DFT results

r2SCAN-D4//rev-vdW-DF2 gives solid Mo(C8H12Ge)(CO)3 (C8H12Ge has SMILES [CH2-][Ge]([CH3])([CH3])[c]1cc[cH-]c1) (molecular crystal, space group P-1, 4 formula units per primitive cell) (remark: the same calculation in rev-vdW-DF2 missed its lab check on differences between like compounds) a static sublimation energy (no vibrations) of 93.3 kJ/mol, a sublimation enthalpy at 298 K (estimated as the static energy minus 2RT) of 88.4 kJ/mol and a D4 dispersion part of the static sublimation energy of 60.0 kJ/mol.
rev-vdW-DF2 predicts that solid-phase SiF$_4$ (molecular crystal, space group I-43m, 1 formula unit per primitive cell, hypothetical packing copied from the Ge analogue) (remark: this method missed its lab check on differences between like compounds; this functional's sublimation energies depend on the pseudopotentials) has a static sublimation energy (no vibrations) of 31.0 kJ/mol, a sublimation enthalpy at 298 K of 26.2 kJ/mol, an energy to separate the crystal into unrelaxed molecules of 31.0 kJ/mol and an energy change of a free molecule on relaxing from its shape in the crystal of 0.0 kJ/mol.
PBE0-D4//rev-vdW-DF2 predicts that solid In(Me)3 (molecular crystal, space group R3) (remark: the same calculation in rev-vdW-DF2 missed its lab check on differences between like compounds) has a static sublimation energy (no vibrations) of 68.5 kJ/mol, a sublimation enthalpy at 298 K of 60.6 kJ/mol and a D4 dispersion part of the static sublimation energy of 46.3 kJ/mol.
r2SCAN+rVV10//rev-vdW-DF2 predicts that the sublimation La2(C4H14NSi2)6(s) → La2(C4H14NSi2)6(g) (C4H14NSi2 has SMILES C[SiH](C)[N-][SiH](C)C) (molecular crystal, space group P-1, 2 formula units per primitive cell) (remark: the same calculation in rev-vdW-DF2 missed its lab check on differences between like compounds) has a static sublimation energy (no vibrations) of 193.9 kJ/mol and a sublimation enthalpy at 298 K of 191.9 kJ/mol.
r2SCAN-D4//rev-vdW-DF2 predicts that the sublimation 1/2 Y2(C2H12B2N)6(s) → YB6C6H36N3(g) (C2H12B2N has SMILES [BH3-][N+]([BH3-])(C)C) (molecular crystal, space group Pna21, 4 formula units per primitive cell) (remark: the same calculation in rev-vdW-DF2 missed its lab check on differences between like compounds) has a static sublimation energy (no vibrations) of 184.7 kJ/mol and a sublimation enthalpy at 298 K (estimated as the static energy minus 2RT) of 179.8 kJ/mol.
rev-vdW-DF2 gives solid In(acac)3 (molecular crystal, space group P21/c, 4 formula units per primitive cell, hypothetical packing copied from the Cr analogue) (remark: this method missed its lab check on differences between like compounds; this functional's sublimation energies depend on the pseudopotentials) a static sublimation energy (no vibrations) of 141.4 kJ/mol, a sublimation enthalpy at 298 K of 137.1 kJ/mol, an energy to separate the crystal into unrelaxed molecules of 150.6 kJ/mol and an energy change of a free molecule on relaxing from its shape in the crystal of -9.3 kJ/mol.
r2SCAN-D4//rev-vdW-DF2 gives solid Ti(C13H28N3)(C5H5)2 (C13H28N3 has SMILES CC(C)N=C([N-]C(C)C)N(C(C)C)C(C)C) (molecular crystal, space group P21/c, 4 formula units per primitive cell) (remark: the same calculation in rev-vdW-DF2 missed its lab check on differences between like compounds) a static sublimation energy (no vibrations) of 123.1 kJ/mol, a sublimation enthalpy at 298 K (estimated as the static energy minus 2RT) of 118.2 kJ/mol and a D4 dispersion part of the static sublimation energy of 85.6 kJ/mol.
PBE0-D4//rev-vdW-DF2 gives solid Pd(C9H12F6NO2)2 (C9H12F6NO2 has SMILES COCCN=C(C)CC([O-])(C(F)(F)F)C(F)(F)F) (molecular crystal, space group P-1, 1 formula unit per primitive cell) (remark: the same calculation in rev-vdW-DF2 missed its lab check on differences between like compounds) a static sublimation energy (no vibrations) of 136.7 kJ/mol, a sublimation enthalpy at 298 K of 131.0 kJ/mol and a D4 dispersion part of the static sublimation energy of 137.2 kJ/mol.